Crystal & Space group & Case & Functional & Remark & Result \\
\hline
clean MgO(100) slab & - & N atom (bonded to 2 C and Hf, and to Mg of the surface; N-C 1.46 Å, N-Hf 2.07 Å, N-surface Mg 2.42 Å) of intact adsorbed Hf(NMe2)4, coverage 0.71 per nm² & PBEsol ΔSCF on r²SCAN+rVV10 geometries & not checked against measurements & N 1s XPS chemical shift vs. N bonded to 2 C and one Hf in gaseous tetrakis(dimethylamido)hafnium -0.19 eV \\
SiO2-on-silicon system with (110) substrate orientation & - & Si atom (bonded to 4 Si at 2.35 to 2.37 Å; 3.3 Å from the defect's centre; 4.6 Å into the Si from the interface) at interstitial H (charge +1; 1.4 Å into the Si from the interface) in a stack & hybrid DFT (HSE06) & one small model of the interface & Si IAO charge (ground state) -0.01 e \\
Ca-Mo co-doped Pbcn HfO2 (6.25 cat.% Ca, 6.25 cat.% Mo) & - & stress-free, one quasi-random Hf28Ca2Mo2O64 cell & r²SCAN+rVV10 & not checked against measurements & energy difference from the polar Pca2_1 phase, E − E(Pca2_1) 50.3 meV per formula unit \\
monoclinic (P21/c) HfO2 with Si on 9.38% of the cation sites & - & stress-free, one quasi-random Hf29Si3O64 cell & hybrid DFT (HSE06) & not checked against measurements; the monoclinic phase is strongly distorted & theoretical band gap (counting any defect levels) 5.98 eV \\
Ni single atom + V_S(top) + V_S(bottom), nearest pair, in free-standing 1T-PtS2 monolayer & - & - & rev-vdW-DF2 on r²SCAN+rVV10 geometries & not checked against measurements; the empty opening is metastable; assumes that the spin changes freely; leaving the opening costs more & penetration barrier through the sheet from the landing site 1.22 eV \\
a-InGaZnO (In:Ga:Zn = 4:1:1) & - & In atom (bonded to 5 O; 3.00 Å from the defect) at an O vacancy holding one H (charge -1; as H on metal; the missing O was bonded to 4 In; nearest metals Ga at 1.7 Å, In at 1.7 Å, In at 1.8 Å, In at 3.2 Å and Zn at 3.6 Å) & HSE06 on r²SCAN geometries & such values missed their lab check, which had only other elements; a learned potential made the glass; it may ionize in a larger cell; metals trap two of the electrons, and in HSE06 such forms are almost never as stable as charge +1; the sign means little, as η is near 1 & quadrupole coupling constant C_Q of ¹¹⁵In -406 MHz \\
R-type 2L-MoS2 in a sliding-induced stacking transition from AbA BcB to AbA CaC & - & under a vertical pressure of 8 GPa, sites lettered from the bottom, anions in capitals & HSE06-D3(BJ) on r²SCAN+rVV10 geometries & not checked against measurements & Δ(V_vac,top − V_vac,bottom) 270.8 mV; switchable 2D polarization (half the absolute change in out-of-plane dipole moment per unit area) 1.199 pC/m \\
La3Nb2N6 & I4/mmm, No. 139 & r2SCAN structure & PBEsol + Boltzmann transport with a constant mean free path & the same calculation in r2SCAN missed its lab check; so anisotropic that a polycrystal's value can lie far from the mean & apparent carrier density 1/(e·abs(⟨RH⟩)) at 295 K 0.360 ×10²² cm⁻³; μ_Hall/ℓ (T = 295 K, MFP ℓ in nm) 4.98 cm2/V·s \\
reaction 9/2 Mo(s) + CH3CH2OH(g) → 2 Mo2C(s) + 1/2 MoO2(s) + 3 H2(g) & - & - & r²SCAN+rVV10//rev-vdW-DF2 & not checked against measurements & reaction energy (electronic) -1.17 eV; thermodynamic driving force as ΔG of reaction at 200 °C, each gas at 1 bar -2.70 eV; thermodynamic driving force as ΔG of reaction at 300 °C, each gas at 1 bar -2.88 eV; thermodynamic driving force as ΔG of reaction at 400 °C, each gas at 1 bar -3.07 eV \\
SrNiSi3 & I4mm, No. 107 & r2SCAN structure & r²SCAN+SOC + Boltzmann transport with a constant relaxation time & the same calculation in r2SCAN missed its lab check on Hall coefficients for a constant mean free path & ordinary low-field Hall coefficient RH for B ∥ a at 295 K (negative for electrons) 2.23 ×10⁻¹⁰ m³/C; ordinary weak-field Hall coefficient at 295 K with the field along the c axis (negative for electron-like carriers) 2.48 ×10⁻¹⁰ m³/C; directional mean of the ordinary Hall coefficient for ωcτ ≪ 1 at 295 K (RH < 0 for electrons) 2.32 ×10⁻¹⁰ m³/C \\
adsorbate-free Ir(111) & - & C atom (bonded to O and Mo; one of 3 alike) of intact adsorbed Mo(CO)6, coverage 0.98 per nm² & r²SCAN ΔSCF on r²SCAN+rVV10 geometries & not checked against measurements; at best metastable, as a reacted form is lower & chemical shift ΔEb of the C 1s photoelectron line after adding the work function of the surface without adsorbates, taking C attached to O and Mo in gas-phase Mo hexacarbonyl as zero -2.20 eV; initial-state part of the C 1s shift (relative to C bonded to O and Mo in gaseous hexacarbonylmolybdenum, after adding the adsorbate-free surface's work function) 0.15 eV; final-state (screening) part of the C 1s shift (relative to C bonded to O and Mo in gaseous hexacarbonylmolybdenum, after adding the adsorbate-free surface's work function) -2.35 eV \\
formation of SiBr3 and HBr from SiBr4 and a free H atom via gas-phase abstraction & - & - & transition-state theory with Eckart tunneling on ωB97M-V//ωB97X-D3(BJ) & - & log10 P_rxn (per collision, T = 100 °C, high-pressure limit) -8.5; log10 P_rxn (per collision, T = 200 °C, high-pressure limit) -7.0; log10 P_rxn (per collision, T = 300 °C, high-pressure limit) -6.0; log10 P_rxn (per collision, T = 400 °C, high-pressure limit) -5.3 \\
monoclinic P21/c ZrO2 with 6.25% cation-site Al doping and 1.56% of O sites vacant for charge compensation & - & clamped to the polar phase's (001) plane at -3% biaxial strain, in its own lowest orientation, one quasi-random Zr30Al2O63 cell & r²SCAN+rVV10 & - & effective coordination number (ECN) of Al 5.3; average bond length lav of Al 1.909 Å; effective coordination number (ECN) of Zr 6.4; average bond length lav of Zr 2.109 Å; effective coordination number (ECN) of O 3.3; average bond length lav of O 2.095 Å \\
the reaction MoO2Cl2* → MoOCl2* + O* on Mo/N-terminated β-Mo2N(001) & - & - & r²SCAN+rVV10//rev-vdW-DF2 & the same calculation in rev-vdW-DF2 missed its lab check; it probably has a faster way to split & Ea from the adsorbed reactant 1.71 eV; TS energy vs. gas-phase reactant -4.33 eV \\
clean molybdenum (110) surface & - & HfCl4 adsorbed on a full inhibitor layer of pyridine (bound by pyridine → C5H4N* + ½ H2; 4.6 per nm²), 1.54 nm² cell & transition-state theory on r²SCAN+rVV10 & not checked against measurements; with estimated vibrations & log10[k_des,mol (s⁻¹)] at 150 °C 12.7 \\
adsorbate-free Co(0001) & - & surface Co atom (bonded to 9 Co, and to 2 C and O of the adsorbate; 0.1 Å above the adsorbate-free surface's top heavy atom) beside intact adsorbed acetylacetone (enol), coverage 1.19 per nm² & PBEsol ΔSCF on r²SCAN+rVV10 geometries & its lab check passed, but had no case like this; its calibration, in a metal, may not carry over; about the mean of a spin-split line & binding energy Eb of the cobalt 2p3/2 level with respect to the Fermi energy after calibration to one experimental line 778.20 eV \\
InF3 (bulk) & R-3c & etch reaction InF3(s) + CO(g) → InF3(CO)(g) & HSE06-D3(BJ)//r²SCAN+rVV10 & only r2SCAN+rVV10 has a lab check's verdict & overall reaction energy per removed atom 2.83 eV \\
gas-phase reaction AlPhCl2 → AlCl2 + Ph & - & - & PBE0-D3(BJ) & - & length of the Al-C bond to the dissociating ligand before dissociation 1.918 Å; total bond order to the leaving ligand (Wiberg-Mayer analysis) 0.82; relaxed force constant of the dissociating bond 267 N/m; Bader charge of the leaving ligand in the reactant -0.71 e; electronic bond dissociation energy without fragment relaxation 399 kJ mol⁻¹ \\
amorphous SiO2 with 4.1 OH per nm² & - & reaction O-H* + Ru(cymene)(chd) → O-Ru(chd)(cymene·H)* (Ru(cymene)(chd) = (1,3-cyclohexadiene)(p-cymene)ruthenium), 1.45 nm² cell, gas at 10 Pa & transition-state theory on r²SCAN+rVV10 & this method missed its lab check on sticking probabilities; a lower path may exist; one patch of a glass that a learned potential made; the adsorbed and transition states count from slightly different forms of the surface; the product can fall back, so it assumes a further step that takes 1 s; the reference surface relaxed to a lower form; the slab has a lower form; with estimated vibrations & log10 of net reaction events per site per second at 150 °C, disregarding competing reactions -6.3; log10 of net reaction events per site per second at 250 °C, disregarding competing reactions -8.1; log10 of net reaction events per site per second at 350 °C, disregarding competing reactions -9.4; log10 of net reaction events per site per second at 450 °C, disregarding competing reactions -10.4 \\
theta-CuAl2 & - & Li dopant on an Al site & RPBE & not checked against measurements & lowest principal value of the force dipole tensor (positive when it dilates the crystal) -1.1 eV; middle principal value of the elastic dipole tensor Pij (positive = expands the crystal) -0.2 eV; largest principal value of the elastic dipole tensor (positive for lattice expansion) 1.4 eV \\
gaseous AsH2I & - & name: iodoarsine & ωB97M-V//ωB97X-D3(BJ) & - & proportion of I 5p character in the vertically ionised molecular orbital 79 %; proportion of As 4p character in the vertically ionised molecular orbital 12 %; proportion of H 1s character in the vertically ionised molecular orbital 4 %; proportion of As 4s character in the vertically ionised molecular orbital 4 %; RMS radius of the orbital vacated by vertical ionization 1.9 Å \\
amorphous InGaZnO4 cooled from the melt at 270 K/ps & - & Ga atom (bonded to 5 O; to 4 O without the defect; 2.56 Å from the defect) at interstitial H (charge -1; as a hydroxyl; nearest metals Ga at 2.5 Å, Ga at 2.6 Å, Zn at 2.6 Å, Ga at 2.8 Å and Zn at 2.9 Å) & DFT (r2SCAN) & such values missed their lab check; a learned potential made the glass; it may ionize in a larger cell; metals trap two of the electrons, and in HSE06 such forms are almost never as stable as charge +1 & ⁷¹Ga quadrupole coupling C_Q (eQV_zz/h) 26.3 MHz; electric field gradient asymmetry parameter 0.51 \\
W2C & P-31m, No. 162 & Mo solute, rich limits set by the pure elements or spontaneous vacancies, ignoring other compounds & optB86b-vdW on r²SCAN geometries & the same calculation in r2SCAN missed its lab check & W-rich equilibrium activation enthalpy of diffusion via V_W, with its most stable site as the zero of energy 4.38 eV; C-rich equilibrium activation enthalpy of diffusion via V_W, with its most stable site as the zero of energy 4.30 eV \\
wurtzite GaN & P63mc & Ge on Ga's site next to O on N's site, charge 0, atom: Ga with 1 O at 1.89 Å and 3 N at 1.94 to 1.95 Å, 1.9 Å from the defect & PBEsol ΔSCF on r²SCAN geometries & such values missed their lab check, which had only other elements & Ga 2p XPS chemical shift relative to the defect-free host 0.15 eV \\
an O vacancy in amorphous In-Ga-Zn oxide (In:Ga:Zn = 10:1:1) & - & - & DD-PBE0 & a learned potential made the glass; not checked against measurements; only 11 of 28 sites gave a value; in r2SCAN it would probably ionise first at most sites; a larger cell would probably lower r2SCAN's barrier at most sites & σ of the lowest one-hop vacancy barrier over sites, charge 0 0.70 eV \\
oxygen substituting for sulfur in a free-standing 2H Janus WSSe single layer & - & - & hybrid DFT (HSE06) & not checked against measurements & neutral formation energy from O2 gas and α-S -0.92 eV \\
gas-phase reaction CH2CHCHCH2 → CH2CHCHCH + H & - & - & a collision-limit estimate on CCSD(T)//PBE0-D3(BJ) with Lindemann falloff & not checked against measurements & lg(k_upper / s⁻¹) at 300 °C, 100 Pa of N2 -25.3 \\
In2O3 with an amorphous structure & - & In atom (bonded to 5 O; 2.58 Å from the defect) at an O vacancy holding two H (charge +2; as one H on metal and a hydroxyl; the missing O was bonded to 4 In; nearest metals In at 2.1 Å, In at 2.5 Å, In at 2.8 Å, In at 2.9 Å and In at 3.5 Å) & DFT (r2SCAN) & not checked against measurements; a learned potential made the glass; without the cell's charged background, about 0.2 eV higher per unit of positive charge; with the core hole its sign may differ & ΔEB(In 1s, initial state) with respect to the pristine-film In average 0.09 eV; change in the atom's initial-state In 1s binding energy on introducing the defect 0.38 eV \\
reaction Al(CH3CH(CH2)CH3)(MeCp)* → Al(MeCp)* + CH3CH(CH2)CH3* on Al/Sc-terminated Al3Sc(111) & - & - & optB88-vdW//rev-vdW-DF2 & the same calculation in rev-vdW-DF2 missed its lab check & Ea from the adsorbed reactant 0.75 eV \\
NH2 adsorbed on fluorinated β-Ga2O3(010), with 2.9 terminal F and 8.7 bridging F per nm² & - & coverage 0.73 per nm², intact & r²SCAN+rVV10 & the surface is metastable, as it has a lower form & surface preparation energy (distortion to the adsorption geometry) 0.52 eV; adsorbate contribution to the deformation energy 0.12 eV; adsorbate-slab interaction energy, excluding deformation energies -2.46 eV; nonlocal vdW term of the adsorption energy -0.11 eV; zero-point vibrational energy difference upon adsorption 0.15 eV; highest harmonic vibrational frequency of the adsorbate 3554 cm-1 \\
the reaction H2O* + Cl* → HCl* + OH* on Cu(111) & - & - & harmonic transition-state theory on RPBE//rev-vdW-DF2 & - & log10 of the forward rate constant in s⁻¹ at 200 °C, per site at unit coverages 1.9; log10 of the forward rate constant in s⁻¹ at 300 °C, per site at unit coverages 3.7; log10 of the forward rate constant in s⁻¹ at 400 °C, per site at unit coverages 5.1; 300 °C reverse rate constant per site at unit coverages, log10(k/s⁻¹) 12.0 \\
solid Ru(C5H6ClO2)3 (C5H6ClO2 has SMILES CC(=O)C(Cl)=C(C)[O-]) & - & molecular crystal, space group C2/c, 2 formula units per primitive cell, hypothetical packing copied from the Fe analogue & rev-vdW-DF2 & - & crystal density 1.823 g cm⁻³; unit-cell length along the unique axis 9.293 Å \\